Computed values

Formula; Space group; System; Method; Result
Co3Mo2Ru3; P-6m2, no. 187; -; r2SCAN; "lattice parameter a 5.304 Å; unit cell dimension c 4.178 Å"
AgCu2I4; P-42m, no. 111; Cd on the Cu site (Cd_Cu), on 1 of 8 sublattice sites; r2SCAN; "lattice parameter a 6.048 Å; unit cell dimension c 6.394 Å; mean dopant–neighbour distance over the 4 closest atoms 2.818 Å; relative change in mean atomic volume 2.599 %"